Calculated properties

1. monoclinic Al2O3 (P2_1/c, No. 14): HSE06 shortest distance between two atoms 1.802 Å